Formula	Space group	experiment	Functional	Lattice constant a [Å]	Lattice constant c [Å]	Density [g/cm³]	Mean distance to the nearest neighbour [Å]
D022 HfAl3	I4/mmm	a = 3.893, c = 8.925 Å (D022)	PBEsol	3.912	8.840	6.370	2.766
ZrWC	P3m1	-	PBEsol	3.115	5.039	11.26	2.178